LiBa2LuSi2 (P-4m2) by r²SCAN+rVV10 → volume 28.7 Å³/atom
(001) ZrIn₃ surface (I4/mmm) by r²SCAN+rVV10 → surface energy 1.12 J/m2
InP (dopant: Mg, doping level: 1×10¹³/cm³, strain: +0.39%) by VASP (r²SCAN) (remark: the next with an even envelope) → splitting to the next level 17.8 meV
HfO2: monoclinic HfO2 with 1 N and 1 Si added, and 1 O removed, in charge state +2, structure 3aeccf by our DFT code (PBEsol) → energy from the start 0.09 eV